GGA-PBEsol run on AuVS2 (space group R-3m), at 5 GPa finished: D(E) averaged from about 0.2 eV below to about 0.2 eV above EF = 0.413 states/eV per atom, mean carrier speed at the Fermi energy = 3.896 10⁵ m/s
WC run on YPd4Cu2Si (space group R-3m), -0.75% biaxial strain in the (0001) plane finished: D(E) averaged from about 0.2 eV below to about 0.2 eV above EF = 0.461 states/eV per atom
GGA-PBEsol run on TaNbSi3C5 (space group P3m1), +2% uniaxial strain along [1-100] finished: D(E) averaged from about 0.2 eV below to about 0.2 eV above EF = 0.331 states/eV per atom, strain energy = 4.954 meV atom⁻¹, uniaxial stress σ (positive in tension) = 6.841 GPa
LDA+SOC run on NbTiC2 (space group P4/mmm, no. 123) finished: D(E) averaged from about 0.2 eV below to about 0.2 eV above EF = 0.330 states/eV per atom, mean carrier speed at the Fermi energy = 6.247 10⁵ m/s
GGA-PBEsol run on InNi2Y (space group P63/mmc, no. 194) finished: D(E) averaged from about 0.2 eV below to about 0.2 eV above EF = 0.675 states/eV per atom
GGA-PBEsol run on TaV2MgO6 (space group R3, no. 146) finished: D(E) averaged from about 0.2 eV below to about 0.2 eV above EF = 0.593 states/eV per atom, DOS spin polarization near EF = 98.58 %, highest spin magnetic moment among all atomic sites = 2.058 μB
GGA-PBEsol run on BiCoLa2Ca (space group Imma, no. 74) finished: D(E) averaged from about 0.2 eV below to about 0.2 eV above EF = 0.674 states/eV per atom
HSE run on In3PtPd2Ti3 (space group P-62m, no. 189), uniaxial ε_[0001] = +3.6%, ε⊥ = 0 finished: D(E) averaged from about 0.2 eV below to about 0.2 eV above EF = 0.296 states/eV per atom, DOS spin polarization near EF = -16.83 %, highest spin magnetic moment among all atomic sites = 0.764 μB